{"formula": "MoOCl4* → MoCl4* + O* on Mo(110) precovered with 10.7 Si/nm²", "case": "1.12 nm² cell", "xc": "harmonic transition-state theory on RPBE//rev-vdW-DF2", "remark": "the surface itself rearranges; an adsorbed state may be short-lived; it may split as it lands; a ligand has nearly left the adsorbed molecule; may be too fast, as any rise to the separated fragments isn't counted", "log10(k_1/s⁻¹), forward step, T = 200 °C": 6.0, "log10(k_1/s⁻¹), forward step, T = 300 °C": 7.1, "log10(k_1/s⁻¹), forward step, T = 400 °C": 7.9}
{"formula": "elementary step MoF5(ads) + H(ads) → MoF4(ads) + HF(ads) on tetragonal MoSi2(112) with Si termination", "xc": "harmonic transition-state theory on rev-vdW-DF2", "remark": "this method missed its lab check on barriers; only an estimate, as no saddle converged; further bonds break past the saddle", "log10 of the forward reaction rate per site in s⁻¹ at unit coverages and 200 °C": -2.3, "log10 of the forward reaction rate per site in s⁻¹ at unit coverages and 300 °C": 0.6, "log10 of the forward reaction rate per site in s⁻¹ at unit coverages and 400 °C": 2.6, "log10(k_rev/s⁻¹) at 300 °C, per site at unit coverages": 7.8}
{"formula": "the reaction IrCl(CO)3* + Zn(C2H5)* → Zn(C2H5)Cl* + Ir(CO)3* on Ir(111)", "xc": "harmonic transition-state theory on RPBE//rev-vdW-DF2", "remark": "no saddle, and the path may rise further", "log10 of the forward reaction rate per site in s⁻¹ at unit coverages and 200 °C": 13.0, "log10 of the forward reaction rate per site in s⁻¹ at unit coverages and 300 °C": 13.1, "log10 of the forward reaction rate per site in s⁻¹ at unit coverages and 400 °C": 13.1}
{"formula": "dissociation of adsorbed HF into adsorbed F and H on Rh(111)", "xc": "harmonic transition-state theory on r2SCAN+rVV10//rev-vdW-DF2", "remark": "the same calculation in rev-vdW-DF2 missed its lab check on barriers; the slab's lower magnetic state isn't used", "log10(k_1/s⁻¹), forward step, T = 200 °C": 7.8, "log10(k_1/s⁻¹), forward step, T = 300 °C": 8.5, "log10(k_1/s⁻¹), forward step, T = 400 °C": 9.0, "log10(k_rev/s⁻¹) at 300 °C, per site at unit coverages": 5.6, "log10 of the reactive uptake coefficient per gas-surface collision at T = 300 °C": -2.8}
{"formula": "reaction CHCHC(C(C)(CH))CHCHC* → CHCHCCHCHC* + CHCC* on Ru(10-11)", "xc": "harmonic transition-state theory on r2SCAN+rVV10//rev-vdW-DF2", "remark": "the same calculation in rev-vdW-DF2 missed its lab check on barriers", "log10(k_1/s⁻¹), forward step, T = 200 °C": 2.0, "log10(k_1/s⁻¹), forward step, T = 300 °C": 4.1, "log10(k_1/s⁻¹), forward step, T = 400 °C": 5.5, "log10(k_rev/s⁻¹) at 300 °C, per site at unit coverages": -3.3}
{"formula": "the reaction NH* → H* + N* on Si-terminated IrSi(011) (axes b < a < c)", "xc": "harmonic transition-state theory on optB88-vdW//rev-vdW-DF2", "remark": "the same calculation in rev-vdW-DF2 missed its lab check on barriers", "log10(k_1/s⁻¹), forward step, T = 200 °C": -1.8, "log10(k_1/s⁻¹), forward step, T = 300 °C": 0.8, "log10(k_1/s⁻¹), forward step, T = 400 °C": 2.7, "log10(k_rev/s⁻¹) at 300 °C, per site at unit coverages": 5.7}
{"formula": "SiN* → N* + Si* on Al/Ni-terminated NiAl(110)", "xc": "harmonic transition-state theory on rev-vdW-DF2", "remark": "this method missed its lab check on barriers", "log10(k_1/s⁻¹), forward step, T = 200 °C": 2.3, "log10(k_1/s⁻¹), forward step, T = 300 °C": 4.2, "log10(k_1/s⁻¹), forward step, T = 400 °C": 5.5, "log10(k_rev/s⁻¹) at 300 °C, per site at unit coverages": 7.6}
{"formula": "the reaction Ti(CH3)Cl3* + SiI3* → Ti(CH3)Cl2* + SiClI3* on Si-terminated C54-TiSi2(111)", "xc": "harmonic transition-state theory on rev-vdW-DF2", "remark": "this method missed its lab check on barriers; close to its periodic image, so may depend on the cell's size; further bonds break past the saddle", "log10 of the forward reaction rate per site in s⁻¹ at unit coverages and 200 °C": 0.2, "log10 of the forward reaction rate per site in s⁻¹ at unit coverages and 300 °C": 2.4, "log10 of the forward reaction rate per site in s⁻¹ at unit coverages and 400 °C": 4.1}
{"formula": "N2H4(a) → NH2NH(a) + H(a) on TiN(100)-N/Ti", "xc": "harmonic transition-state theory on rev-vdW-DF2", "remark": "this method missed its lab check on barriers", "log10(k_1/s⁻¹), forward step, T = 200 °C": 6.4, "log10(k_1/s⁻¹), forward step, T = 300 °C": 7.4, "log10(k_1/s⁻¹), forward step, T = 400 °C": 8.2, "log10(k_rev/s⁻¹) at 300 °C, per site at unit coverages": 8.8, "log10 of the reactive uptake coefficient per gas-surface collision at T = 300 °C": -0.8}
{"formula": "SiHCl2(a) → SiHCl(a) + Cl(a) on NiSi(111)-Ni/Si", "xc": "harmonic transition-state theory on r2SCAN+rVV10//rev-vdW-DF2", "remark": "the same calculation in rev-vdW-DF2 missed its lab check on barriers", "log10(k_1/s⁻¹), forward step, T = 200 °C": 10.0, "log10(k_1/s⁻¹), forward step, T = 300 °C": 10.4, "log10(k_1/s⁻¹), forward step, T = 400 °C": 10.8, "log10(k_rev/s⁻¹) at 300 °C, per site at unit coverages": 4.7}
{"formula": "reaction NiO(Cp)* → Ni(Cp)* + O* on Ni(111)", "xc": "harmonic transition-state theory on rev-vdW-DF2", "remark": "this method missed its lab check on barriers", "log10(k_1/s⁻¹), forward step, T = 200 °C": 9.6, "log10(k_1/s⁻¹), forward step, T = 300 °C": 10.3, "log10(k_1/s⁻¹), forward step, T = 400 °C": 10.8, "log10(k_rev/s⁻¹) at 300 °C, per site at unit coverages": 9.4}
{"formula": "the reaction AlHCl2* → AlCl2* + H* on Al-terminated Al3Ti(110)", "xc": "harmonic transition-state theory on r2SCAN+rVV10//rev-vdW-DF2", "remark": "the same calculation in rev-vdW-DF2 missed its lab check on barriers", "log10(k_1/s⁻¹), forward step, T = 200 °C": 9.3, "log10(k_1/s⁻¹), forward step, T = 300 °C": 10.1, "log10(k_1/s⁻¹), forward step, T = 400 °C": 10.6, "log10(k_rev/s⁻¹) at 300 °C, per site at unit coverages": 10.0, "log10 of the reactive uptake coefficient per gas-surface collision at T = 300 °C": 0.0}
{"formula": "CH2NCH2* → CH2N* + CH2* step on the Si-terminated PtSi(011) surface, indexed with b < a < c", "xc": "harmonic transition-state theory on RPBE//rev-vdW-DF2", "log10(k_1/s⁻¹), forward step, T = 200 °C": 5.0, "log10(k_1/s⁻¹), forward step, T = 300 °C": 6.5, "log10(k_1/s⁻¹), forward step, T = 400 °C": 7.6, "log10(k_rev/s⁻¹) at 300 °C, per site at unit coverages": 5.2}
{"formula": "reaction Hdmap* → dmap* + H* on Cu(111)", "case": "Hdmap: 1-dimethylamino-2-propanol, dmap: 1-dimethylamino-2-propoxide", "xc": "harmonic transition-state theory on r2SCAN+rVV10//rev-vdW-DF2", "remark": "the same calculation in rev-vdW-DF2 missed its lab check on barriers", "log10(k_1/s⁻¹), forward step, T = 200 °C": 4.5, "log10(k_1/s⁻¹), forward step, T = 300 °C": 5.9, "log10(k_1/s⁻¹), forward step, T = 400 °C": 6.8, "log10(k_rev/s⁻¹) at 300 °C, per site at unit coverages": 0.7, "log10 of the reactive uptake coefficient per gas-surface collision at T = 300 °C": -2.5}
{"formula": "Ta(CH3O)5(ads) → Ta(CH3O)4(ads) + CH3O(ads) on TaSi2(10-12) with Si termination", "xc": "harmonic transition-state theory on optB88-vdW//rev-vdW-DF2", "remark": "the same calculation in rev-vdW-DF2 missed its lab check on barriers", "log10(k_1/s⁻¹), forward step, T = 200 °C": 12.0, "log10(k_1/s⁻¹), forward step, T = 300 °C": 12.0, "log10(k_1/s⁻¹), forward step, T = 400 °C": 12.0, "log10(k_rev/s⁻¹) at 300 °C, per site at unit coverages": 2.5, "log10 of the reactive uptake coefficient per gas-surface collision at T = 300 °C": 0.0}
{"formula": "bond scission of adsorbed SiHF3 that gives SiF3* and H* on tungsten (110)", "xc": "harmonic transition-state theory on rev-vdW-DF2", "remark": "this method missed its lab check on barriers; it probably has a faster way to split; no saddle was found on the path", "log10(k_1/s⁻¹), forward step, T = 200 °C": 12.4, "log10(k_1/s⁻¹), forward step, T = 300 °C": 12.6, "log10(k_1/s⁻¹), forward step, T = 400 °C": 12.7, "log10(k_rev/s⁻¹) at 300 °C, per site at unit coverages": -0.7, "log10 of the reactive uptake coefficient per gas-surface collision at T = 300 °C": -1.0}
{"formula": "the reaction Al(C2H5)Cl2* → AlCl2* + C2H5* on Al/Ir-terminated IrAl(110)", "xc": "harmonic transition-state theory on optB88-vdW//rev-vdW-DF2", "remark": "the same calculation in rev-vdW-DF2 missed its lab check on barriers; an earlier saddle may be higher", "log10(k_1/s⁻¹), forward step, T = 200 °C": 9.8, "log10(k_1/s⁻¹), forward step, T = 300 °C": 10.2, "log10(k_1/s⁻¹), forward step, T = 400 °C": 10.5, "log10(k_rev/s⁻¹) at 300 °C, per site at unit coverages": 8.1, "log10 of the reactive uptake coefficient per gas-surface collision at T = 300 °C": 0.0}
{"formula": "reaction Co(tmeda)Cl* + AlH(CH3)2Cl* → Co(tmeda)(CH3)Cl* + AlH(CH3)Cl* on Al/Co-terminated CoAl(110)", "case": "tmeda: tetramethylethylenediamine", "xc": "harmonic transition-state theory on rev-vdW-DF2", "remark": "this method missed its lab check on barriers; only an estimate, as no saddle converged", "log10 of the forward reaction rate per site in s⁻¹ at unit coverages and 200 °C": 1.7, "log10 of the forward reaction rate per site in s⁻¹ at unit coverages and 300 °C": 3.4, "log10 of the forward reaction rate per site in s⁻¹ at unit coverages and 400 °C": 4.6, "log10(k_rev/s⁻¹) at 300 °C, per site at unit coverages": 4.0}
{"formula": "SiH2N(CH3)2* → N(CH3)2* + SiH2* step on ruthenium/silicon-terminated CsCl-type RuSi(110)", "xc": "harmonic transition-state theory on r2SCAN+rVV10//rev-vdW-DF2", "remark": "the same calculation in rev-vdW-DF2 missed its lab check on barriers; the saddle has no imaginary mode on a rigid slab", "log10(k_1/s⁻¹), forward step, T = 200 °C": 1.2, "log10(k_1/s⁻¹), forward step, T = 300 °C": 3.3, "log10(k_1/s⁻¹), forward step, T = 400 °C": 4.9, "log10(k_rev/s⁻¹) at 300 °C, per site at unit coverages": 12.0}
{"formula": "AlH2I(a) → AlHI(a) + H(a) on RhAl(110)-Al/Rh", "xc": "harmonic transition-state theory on RPBE//rev-vdW-DF2", "remark": "a bond is so stretched that an adsorbate may be little more than its pieces", "log10(k_1/s⁻¹), forward step, T = 200 °C": 12.9, "log10(k_1/s⁻¹), forward step, T = 300 °C": 12.9, "log10(k_1/s⁻¹), forward step, T = 400 °C": 12.9, "log10(k_rev/s⁻¹) at 300 °C, per site at unit coverages": 11.8}
{"formula": "reaction TaH* + H* → Ta* + H2* on N-terminated ε-TaN(10-11)", "xc": "harmonic transition-state theory on RPBE//rev-vdW-DF2", "remark": "probably too high; no saddle, and the path may rise further; a reactant or product has no intact minimum", "log10 of the forward reaction rate per site in s⁻¹ at unit coverages and 200 °C": -2.7, "log10 of the forward reaction rate per site in s⁻¹ at unit coverages and 300 °C": 0.7, "log10 of the forward reaction rate per site in s⁻¹ at unit coverages and 400 °C": 3.2}
{"formula": "the reaction Al(CH3CH(CH2)CH3)(Me-amd)* → Al(Me-amd)* + CH3CH(CH2)CH3* on Al-terminated θ-CuAl2(001)", "case": "Me-amd: N,N'-dimethylacetamidinate", "xc": "harmonic transition-state theory on r2SCAN+rVV10//rev-vdW-DF2", "remark": "the same calculation in rev-vdW-DF2 missed its lab check on barriers", "log10(k_1/s⁻¹), forward step, T = 200 °C": 3.6, "log10(k_1/s⁻¹), forward step, T = 300 °C": 5.1, "log10(k_1/s⁻¹), forward step, T = 400 °C": 6.2, "log10(k_rev/s⁻¹) at 300 °C, per site at unit coverages": 10.1}
{"formula": "N,N'-dimethylacetamidinate detachment step Al(N(CH3)2)2(Me-amd)(ad) → Al(N(CH3)2)2(ad) + Me-amd(ad) on the Al/Sc-terminated (111) facet of Al3Sc", "case": "Me-amd: N,N'-dimethylacetamidinate", "xc": "harmonic transition-state theory on rev-vdW-DF2", "remark": "this method missed its lab check on barriers", "log10(k_1/s⁻¹), forward step, T = 200 °C": 8.9, "log10(k_1/s⁻¹), forward step, T = 300 °C": 9.5, "log10(k_1/s⁻¹), forward step, T = 400 °C": 9.9, "log10(k_rev/s⁻¹) at 300 °C, per site at unit coverages": 6.1, "log10 of the reactive uptake coefficient per gas-surface collision at T = 300 °C": 0.0}
{"formula": "the reaction WCl5* → WCl4* + Cl* on Si-terminated tetragonal WSi2(112) precovered with 14.5 Si per nm²", "case": "1.24 nm² cell", "xc": "harmonic transition-state theory on RPBE//rev-vdW-DF2", "remark": "the search may have missed a lower arrangement of the layer", "log10(k_1/s⁻¹), forward step, T = 200 °C": 12.6, "log10(k_1/s⁻¹), forward step, T = 300 °C": 12.6, "log10(k_1/s⁻¹), forward step, T = 400 °C": 12.7, "log10 of the reactive uptake coefficient per gas-surface collision at T = 300 °C": 0.0}
{"formula": "CoO* dissociation to Co* and O* on the Co(0001) surface", "xc": "harmonic transition-state theory on RPBE//rev-vdW-DF2", "remark": "the saddle has no imaginary mode on a rigid slab", "log10(k_1/s⁻¹), forward step, T = 200 °C": 11.7, "log10(k_1/s⁻¹), forward step, T = 300 °C": 11.8, "log10(k_1/s⁻¹), forward step, T = 400 °C": 11.9, "log10(k_rev/s⁻¹) at 300 °C, per site at unit coverages": 9.7}
{"formula": "AlClF* → AlF* + Cl* on the Al-terminated RuAl(100) surface", "xc": "harmonic transition-state theory on optB88-vdW//rev-vdW-DF2", "remark": "the same calculation in rev-vdW-DF2 missed its lab check on barriers", "log10(k_1/s⁻¹), forward step, T = 200 °C": 9.4, "log10(k_1/s⁻¹), forward step, T = 300 °C": 10.0, "log10(k_1/s⁻¹), forward step, T = 400 °C": 10.4, "log10(k_rev/s⁻¹) at 300 °C, per site at unit coverages": 11.3}
{"formula": "elementary step Mo(NH2)F5* + H* → Mo(NH2)F4* + HF* on β-Mo2N(001) with mixed Mo/N termination", "xc": "harmonic transition-state theory on RPBE//rev-vdW-DF2", "log10 of the forward reaction rate per site in s⁻¹ at unit coverages and 200 °C": -3.2, "log10 of the forward reaction rate per site in s⁻¹ at unit coverages and 300 °C": -0.5, "log10 of the forward reaction rate per site in s⁻¹ at unit coverages and 400 °C": 1.4, "log10(k_rev/s⁻¹) at 300 °C, per site at unit coverages": -6.3}
{"formula": "the reaction SiH2Cl2* → SiHCl2* + H* on Si-terminated ZrSi2(021) (axes c < a < b)", "xc": "harmonic transition-state theory on r2SCAN+rVV10//rev-vdW-DF2", "remark": "the same calculation in rev-vdW-DF2 missed its lab check on barriers", "log10(k_1/s⁻¹), forward step, T = 200 °C": 11.5, "log10(k_1/s⁻¹), forward step, T = 300 °C": 11.6, "log10(k_1/s⁻¹), forward step, T = 400 °C": 11.7, "log10(k_rev/s⁻¹) at 300 °C, per site at unit coverages": -0.3, "log10 of the reactive uptake coefficient per gas-surface collision at T = 300 °C": -0.9}
{"formula": "Rh(CH2CHCH2)3* dissociation to Rh(CH2CHCH2)2(CH2CCH2)* + H* on Si-terminated RhSi(011), a MnP-type structure indexed with b < a < c", "xc": "harmonic transition-state theory on RPBE//rev-vdW-DF2", "log10(k_1/s⁻¹), forward step, T = 200 °C": 2.8, "log10(k_1/s⁻¹), forward step, T = 300 °C": 4.7, "log10(k_1/s⁻¹), forward step, T = 400 °C": 6.0, "log10(k_rev/s⁻¹) at 300 °C, per site at unit coverages": 2.6, "log10 of the reactive uptake coefficient per gas-surface collision at T = 300 °C": -11.9}